Compound & Symmetry & System & Theory & Result \\
\hline
CaCdF4 & P4/mmm & -1.6% biaxial strain in the (100) plane & MS2 & directionally averaged hole effective mass (harmonic mean) 2.027 m_0 \\
Li2CrF6 & P42/mnm & -0.5% uniaxial strain along [001] & vdW-DF-C09 & largest on-site spin moment 1.834 Bohr magnetons \\
GaIn$_{3}$S$_{4}$ & P3m1 & on the lattice of In3GaSe4 & PBE+D3(BJ) & calculated E$_{gap}$ 0.47 eV \\
Zn$_{5}$S$_{4}$Te & I$\bar{4}$m2 & +1.5% biaxial strain in the (001) plane & PET-OMAD-S (machine-learned potential) & volume 21.0 Å³ per atom \\
epsilon-indium monoselenide & P$\bar{6}$m2 & +1% biaxial strain in the (0001) plane & CHGNet 0.3.0+D3(BJ) (machine-learned potential) & strain energy 0.804 meV/atom; average in-plane stress (σ$_{xx}$ + σ$_{yy}$)/2 (tensile > 0) 0.353 GPa \\
NbCrS$_{4}$ & Cmmm & -0.75% biaxial strain in the (001) plane & DFT (PBEsol) & lattice constant a 7.964 Å; lattice parameter b 8.088 Å; c-axis lattice parameter 3.378 Å; crystal density 4.169 g cm⁻³; mean NN distance 2.319 Å; smallest first-neighbour distance of chromium 2.281 Å \\
MoSi3C4 & Cm & -3% uniaxial strain along [001] & MACE-MPA-0 (machine-learned potential) & volume 10.9 Å³ per atom \\
HZO & P$\bar{4}$m2 & +2.4% biaxial strain in the (100) plane, other dimensions held & HSE06@PBE & calculated E$_{gap}$ 6.22 eV \\
AgO4I & I-42m & +0.8% biaxial strain in the (001) plane & PBE+D3(BJ) & strain energy 0.375 meV/atom; average in-plane stress (σ$_{xx}$ + σ$_{yy}$)/2 (tensile > 0) 0.507 GPa \\
Ga$_{2}$Li$_{2}$SiGe$_{3}$O$_{12}$ & P1 & - & MACE-MPA-0 (machine-learned potential) & compression modulus 99 GPa \\
SnSi$_{5}$C$_{6}$ & P3m1 & at 3 GPa & DFT (PBE) & volume 11.4 Å³ per atom \\
SiGe9 & Cm & - & PET-OMAD-S (machine-learned potential) & volume 22.5 Å³ per atom \\